Calculated properties

Gd2HfN2S2 (space group I4/mmm); MACE-MPA-0 (machine-learned potential); elastic stiffness coefficient c44: 50.90 GPa; isotropic Poisson ratio (VRH): 0.266; polycrystalline longitudinal sound velocity: 5.383 km s⁻¹; polycrystalline shear wave velocity: 3.041 km s⁻¹; Debye temperature derived from elastic moduli: 390.3 K